Task: estimate the HSE06 result for GdCoGe₃ (Fmm2).
Answer: DOS within ~0.4 eV of E_F 0.241 states/eV per atom, spin polarization P close to the Fermi level -0.29 % and max. atomic spin moment m_s 7.106 μ_B

Task: estimate the PBEsol result for Rb2ScInI4Br2 (P-1).
Answer: average high-frequency dielectric constant 4.585 and directionally averaged long-wavelength refractive index 2.141

Task: estimate the PET-OMAD-S (machine-learned potential) result for CsMgAs (P4/nmm).
Answer: lowest zone-centre optic mode frequency (negative when imaginary) 57.17 cm⁻¹

Task: estimate the r²SCAN result for Ta2Mo (Fmmm).
Answer: DOS within ~0.2 eV of E_F 0.875 states/eV per atom, Fermi-surface average of v_F 5.918 10⁵ m/s, direction-averaged Drude plasma frequency 7.699 eV and bulk resistivity × MFP, directional mean 5.964 10⁻¹⁶ Ω m²

Task: estimate the SevenNet-0 (machine-learned potential) result for Co₅Al₄Si (P4/mmm).
Answer: lowest zone-centre optic mode frequency (negative when imaginary) 90.20 cm⁻¹

Q: What does HSE06 give for KMg₄Sb₃ (P4/mmm)?
A: The mean atomic volume is 30.7 Å³ per atom.

Task: estimate the PBEsol result for TiMo₂Pt₂Al₃ (P4mm).
Answer: mean atomic volume 14.9 Å³ per atom

Task: estimate the LDA result for BeCdGeS₃O (P1) (+2% biaxial strain in the (010) plane).
Answer: calculated lowest direct bandgap 1.694 eV

Q: What does r²SCAN give for Mg4STe3 (R3m)?
A: The lowest zone-centre optic mode frequency (negative when imaginary) is 33.00 cm⁻¹.

Q: What does optB86b-vdW give for MoTi₃C₂Si₂ (Pmm2) (remark: doubtful: it includes the strain energy of another functional's geometry)?
A: The formation energy is -0.28 eV/atom.

Task: estimate the vdW-DF result for RhAsSe (P213) (+1.5% biaxial strain in the (111) plane, other dimensions held).
Answer: calculated band-gap energy 0.76 eV

Task: estimate the PBEsol result for LaZnPO (R3̄m) (remark: doubtful).
Answer: low-frequency dielectric constant 20.1

Q: What does HSE12s give for IrPdCuGa (F4̄3m) (at 2.5 GPa)?
A: The lowest zone-centre optic mode frequency (negative when imaginary) is 159.5 cm⁻¹.

Q: What does r²SCAN+D3(BJ)-ATM give for Y₂ZnSi₂ (Immm)?
A: The mean atomic volume is 20.0 Å³ per atom.

Q: What does WC give for Mg2LiInSe4 (Cm)?
A: The mean atomic volume is 26.4 Å³ per atom.

Q: What does HSE06 give for ZrMo3CN (Imm2)?
A: The DOS within ~0.2 eV of E_F is 0.390 states/eV per atom.

Task: estimate the r²SCAN result for MgYRh4 (F-43m).
Answer: electron-phonon coupling parameter 0.524 and conduction-electron mean free path at room temperature 4.206 nm

Task: estimate the PBEsol result for AgCuIn₂ (I4/mmm).
Answer: c44 -6.83 GPa, direction-averaged Drude plasma frequency 8.875 eV, free-carrier plasma energy in the ab plane 8.975 eV, c-axis Drude plasma frequency 8.671 eV, bulk resistivity × MFP, directional mean 8.265 10⁻¹⁶ Ω m² and basal-plane resistivity scaling figure of merit (ρ_0λ) 8.171 10⁻¹⁶ Ω m²

Task: estimate the HSE06 result for Ga₃BP₃Sb (Amm2).
Answer: density 4.563 g/cc, ⟨d_NN⟩ 2.207 Å, length of lattice vector a 3.821 Å, b 7.608 Å, lattice parameter c 10.88 Å and mean interatomic distance between gallium and its 4 nearest neighbouring atoms 2.402 Å

Task: estimate the PBEsol result for B4NP3 (P3m1) (remark: doubtful).
Answer: effective mass of electrons 0.38 m0

Q: What does r²SCAN give for Rb₂AuBr (R3̄m) (on the lattice of Rb2AuCl) (remark: without LO-TO splitting)?
A: The ω_max(Γ) is 100 cm⁻¹.

Q: What does PET-OMat-S (machine-learned potential) give for wurtzite BN (+2.4% uniaxial strain along [1-100])?
A: The strain energy is 9.244 meV per atom and the σ_uniaxial (tensile > 0) is 20.29 GPa.

Task: estimate the PET-OMAD-S+D3(BJ) (machine-learned potential) result for InZn3GaSe6 (R3m).
Answer: mean atomic volume 22.7 Å³ per atom

Task: estimate the r²SCAN result for CoCu₂Sn₂ (P6̄m2).
Answer: mean atomic volume 16.0 Å³ per atom

Task: estimate the optB88-vdW result for Ca₂SnO₄ (Pbam) (-1.5% biaxial strain in the (001) plane).
Answer: calculated lowest direct bandgap 3.018 eV
When unstrained Ca2SnO4 (Pbam) is measured, the band gap is 5.05 eV.

Task: estimate the PBEsol+DMFT result for CoAuCu (P3m1) (+3% biaxial strain in the (11-20) plane, other dimensions held).
Answer: maximum dynamically screened moment of a d shell in the paramagnetic state 1.702 μ_B and largest instantaneous d-shell magnetic moment 1.897 μ_B

Task: estimate the HSE06 result for SrCa₂F₆ (P3̄1m).
Answer: length of lattice vector a 5.951 Å, lattice parameter c 5.012 Å, density 3.044 g/cc, ⟨d_NN⟩ 2.284 Å, shortest bond length from F to its first coordination sphere 2.262 Å and longest F bond length in the first coordination shell 2.457 Å

Task: estimate the PBEsol result for BaCaZnTe₃ (Cmcm) (+6.75% shear strain between [001] and [100]).
Answer: calculated lowest direct bandgap 1.383 eV

Task: estimate the PBEsol result for CdP₂ (P6₃/mmc).
Answer: density 4.701 g/cc, ⟨d_NN⟩ 2.547 Å, length of lattice vector a 3.176 Å, lattice parameter c 14.10 Å and average Cd-site bond length (12 nearest neighbors) 3.299 Å
Experimentally, CdP2 (α, Pna21) has a density of 4.19 g/cm³ (single crystal, directly measured density).

Task: estimate the PET-OMAD-S (machine-learned potential) result for BaPdSnSi₂ (I4mm).
Answer: formation energy -0.56 eV/atom

Q: What does Stillinger-Weber (force field) give for ordered Cd₀.₂₅Hg₀.₇₅Se₀.₇₅Te₀.₂₅ (R3m)?
A: The c44 is 17.77 GPa, the ν_H is 0.324, the isotropic aggregate V_P is 3.152 km s⁻¹, the polycrystalline shear wave velocity is 1.609 km s⁻¹ and the Debye characteristic temperature from elastic data is 173.8 K.

Task: estimate the M11-L result for ordered Cs₀.₅K₀.₅HI₂ (I422).
Answer: calculated band-gap energy 4.06 eV